Compound & Symmetry & Method & Result \\
\hline
Zr$_{2}$MgN$_{3}$I & P4/mmm, tetragonal & PET-OMAD-S (machine-learned potential) & arithmetic mean of the Voigt and Reuss shear moduli 59.36 GPa; VRH Young's modulus 150.8 GPa; C$_{11}$ 299.3 GPa; C$_{12}$ 122.4 GPa; C$_{13}$ 26.12 GPa; C$_{33}$ 143.7 GPa \\
NbSiC$_{2}$ & P3m1, trigonal & PET-OMat-S (machine-learned potential) & arithmetic mean of the Voigt and Reuss shear moduli 77.35 GPa; VRH Young's modulus 203.6 GPa; C$_{11}$ 331.9 GPa; C$_{12}$ 125.2 GPa; C$_{13}$ 88.57 GPa; C$_{33}$ 393.3 GPa \\
Ge$_{5}$C$_{3}$ & P$\bar{4}$3m, cubic & GFN1-xTB (tight binding) & arithmetic mean of the Voigt and Reuss shear moduli 68.82 GPa; VRH Young's modulus 173.5 GPa; C$_{11}$ 193.8 GPa; C$_{12}$ 84.06 GPa; C$_{44}$ 80.10 GPa \\
GaIn$_{5}$P$_{6}$ & P3m1, trigonal & GFN1-xTB (tight binding) & arithmetic mean of the Voigt and Reuss shear moduli 27.11 GPa; VRH Young's modulus 71.92 GPa; C$_{11}$ 107.8 GPa; C$_{12}$ 50.06 GPa; C$_{13}$ 46.04 GPa; C$_{33}$ 121.5 GPa \\
AgCo$_{3}$Ti$_{2}$ & R$\bar{3}$m, rhombohedral & MACE-MPA-0 (machine-learned potential) & arithmetic mean of the Voigt and Reuss shear moduli 51.54 GPa; VRH Young's modulus 139.1 GPa; C$_{11}$ 277.0 GPa; C$_{12}$ 157.4 GPa; C$_{13}$ 98.17 GPa; C$_{33}$ 180.3 GPa \\
Cd$_{4}$Sb$_{6}$ICl & C2, monoclinic & PET-OMat-S (machine-learned potential) & arithmetic mean of the Voigt and Reuss shear moduli 11.33 GPa; VRH Young's modulus 28.76 GPa; ν$_{VRH}$ 0.270; polycrystalline longitudinal sound velocity 2.586 km s⁻¹; polycrystalline shear wave velocity 1.452 km s⁻¹; Debye characteristic temperature from elastic data 147.7 K \\
RuCoNiSi6 & P3m1 & SevenNet-l3i5 (machine-learned potential) & arithmetic mean of the Voigt and Reuss shear moduli 21.91 GPa; VRH Young's modulus 62.96 GPa; C$_{11}$ 186.9 GPa; C$_{12}$ 140.2 GPa; C$_{13}$ 158.6 GPa; C$_{33}$ 225.0 GPa \\
Sn$_{2}$Ge$_{2}$SSe$_{3}$ & R$\bar{3}$m, rhombohedral & PET-MAD-S 1.6 (machine-learned potential) & arithmetic mean of the Voigt and Reuss shear moduli 31.03 GPa; VRH Young's modulus 78.49 GPa; C$_{11}$ 93.15 GPa; C$_{12}$ 28.88 GPa; C$_{13}$ 43.11 GPa; C$_{33}$ 83.87 GPa \\